Formula	Symmetry	Case	Functional	Remark	Result
low-density non-crystalline InGaZnO4 (mass density 5.24 g/cm³)	-	Ga atom (neighbours O at 1.88, 1.88 and 1.88 Å; H at 1.67 Å; nearest metal In at 3.07 Å; 1.67 Å from the defect) at an O vacancy holding one H (charge +1; as H on metal; the missing O was bonded to 1 In, 2 Ga and 1 Zn; nearest metals Ga at 2.0 Å, Ga at 2.0 Å, Zn at 2.1 Å, In at 2.4 Å and Zn at 3.7 Å)	r2SCAN ΔSCF	not checked against measurements; a learned potential made the glass; the structure isn't a minimum in HSE06; without the cell's charged background, about 0.2 eV higher per unit of positive charge	core-level Ga 2p binding-energy shift (relative to its element's mean in the defect-free film) 0.21 eV
beta-Ga2O3	C2/m, monoclinic	F on the O site, charge +1, on the O site with 3 Ga at 1.84 to 1.94 Å, atom: Ga with 3 O at 1.80 to 1.82 Å and 1 F at 1.93 Å, 1.9 Å from the defect	PBEsol ΔSCF on r2SCAN geometries	such values missed their lab check, which had only other elements	core-level Ga 2p binding-energy shift (relative to the same site in the perfect crystal) 0.93 eV; core-level Ga 2p binding-energy shift (relative to the mean over Ga's sites in the perfect crystal) 0.99 eV